hydroxylated monoclinic ZrO2(-111), with 4.5 bridging OH per nm², recoil ejection of OH from the surface, 6.595 eV of recoil energy imparted along the outward normal to the entire OH moiety, attached via 2 O–Zr bonds with its O lying 0.39 Å beneath the topmost atom, 1.33 nm² simulation cell, 0 K, single run
functional: r²SCAN molecular dynamics
remark: the fragment may still share charge with the slab where its flight was stopped
largest force drawing OH back toward the surface: 2.64 eV/Å
height gain of the OH at peak restoring force: 0.89 angstrom
polar emission angle of OH on clearing the surface: 11 degrees
in-plane translational energy of OH on leaving the surface: 0.06 eV
rovibrational kinetic energy of OH as it clears the surface: 0.01 eV
E_kin of the slab at the instant the ejected OH clears the surface: 0.45 eV